When a pair made of a native O interstitial and C replacing Al in alpha-Al2O3 in R-3c, #167 (charge 0, spin 1/2, about C1 symmetry, nucleus: Al with 6 O at 1.81 to 2.08 Å, 1.88 Å from the atom with the most spin) is calculated with PBEsol on HSE06 geometries (remark: this charge is never the stable one; the isotropic part lacks core polarization), the ²⁷Al Fermi contact coupling A_iso is -14.2 MHz and the axial hyperfine coupling constant b of ²⁷Al with A∥ = a + 2b is 0.96 MHz.